Calculated properties

| Formula | Symmetry | Functional | Bulk modulus [GPa] |
|---|---|---|---|
| SnSi5 | P2/m | r2SCAN | 84 |